DFT results

## tetragonal BaAg2Sn2 (space group P4/nmm)
r²SCAN results
Re εr at 633 nm wavelength: -4.8
imaginary part of the dielectric constant at a wavelength of 633 nm: 7.9

## orthorhombic AuInZrTe3 (space group Cmcm)
r2SCAN+rVV10 results
Re εr at 633 nm wavelength: 10
imaginary part of the dielectric constant at a wavelength of 633 nm: 21

## V2AuAl (space group I4/mmm)
r²SCAN results
Re εr at 633 nm wavelength: 15
imaginary part of the dielectric constant at a wavelength of 633 nm: 18

## NiPdBi2 (space group P-3m1)
r²SCAN results
Re εr at 633 nm wavelength: -9.0
imaginary part of the dielectric constant at a wavelength of 633 nm: 19

## rhombohedral YCuAu4Ga2 (space group R-3m)
r²SCAN results
Re εr at 633 nm wavelength: -15
imaginary part of the dielectric constant at a wavelength of 633 nm: 12

## monoclinic YCu3Si2 (space group C2/m)
r²SCAN results
Re εr at 633 nm wavelength: -0.29
imaginary part of the dielectric constant at a wavelength of 633 nm: 12

## SrAg3Zn2 (space group Cmcm)
r²SCAN results
Re εr at 633 nm wavelength: -15
imaginary part of the dielectric constant at a wavelength of 633 nm: 15

## orthorhombic Ca3Au2Bi2 (space group Cmmm)
r2SCAN+rVV10 results
Re εr at 633 nm wavelength: 3.5
imaginary part of the dielectric constant at a wavelength of 633 nm: 12